Simulation summary

Within PBE, a fluorite-type CoSi₂(1 1 1) slab [No. 225] (12.3 Å thick layer) is found to have a density of states within about 0.2 eV of the Fermi level of 0.518 states/eV per atom.